C7H10F6O4 (C2/c) by r²SCAN+rVV10 -> ΔHf -0.90 eV atom⁻¹
Ir₂YGeSi (P4/nmm, #129) by DFT-r2SCAN -> ΔHf -1.01 eV atom⁻¹
Rh₅ZrHf₄ (P4/mmm, #123) by DFT-r2SCAN -> ΔHf -0.86 eV atom⁻¹
Ca₆P₃O (Cmc2₁, #36) by r²SCAN+rVV10 -> ΔHf -1.58 eV atom⁻¹